Calculated properties

| crystal | space group | method | remark | electron effective mass [m₀] |
|---|---|---|---|---|
| SnPbSc₂O₆ | R3, No. 146 | GGA-PBEsol | - | 0.75 |
| Sn₂LiKBr₆ | R3, No. 146 | GGA-PBEsol | - | 0.58 |
| Sr4MgTe5 | R-3m | HSE | - | 0.37 |
| AlYN₂ | P3m1, No. 156 | MGGAC | - | 0.28 |
| Sr₄H₃F₅ | P4̄3m, No. 215 | r²SCAN | - | 2.34 |
| La₃H₃I₂ClBr₃ | Cm, No. 8 | rVV10 | - | 2.07 |
| ZnCu₂GeTe₂Se₂ | P1, No. 1 | r²SCAN | doubtful: the gap is so narrow that the bands may be inverted | 0.23 |
| Nb₂GaAlO₈ | Cm, No. 8 | r²SCAN | doubtful | 1.47 |
| Ga₂RbKTe₄ | I422, No. 97 | r²SCAN | - | 0.31 |
| TiSi₂C₃ | Pmm2, No. 25 | LAK | - | 0.56 |
| Zn₂PbCs₂Se₃S | Cm, No. 8 | r²SCAN | - | 0.49 |
| MoRb₃O₃F₃ | R3, No. 146 | r²SCAN | - | 2.94 |